DFT results

Q: What does r2SCAN+rVV10 give for the NbOI₂-type NbOBr₂ monolayer (at +1% biaxial strain, uniform polarization reversal at fixed lattice, at the transition state) (remark: not checked against measurements)?
A: The minimum Nb–O distance for 6-fold coordinated Nb is 1.81 Å, the longest Nb-O distance for 6-coordinate Nb is 2.10 Å, the minimum Nb–Br distance for 6-fold coordinated Nb is 2.59 Å and the longest Nb-Br distance for 6-coordinate Nb is 2.69 Å.